Calculated properties

Q: What does DFT-HSE06 give for the (110) face of Zr4CrZn3 (P4/mmm) (slab thickness = 9.3 Å)?
A: The magnetic moment is 0.1 μ_B/atom.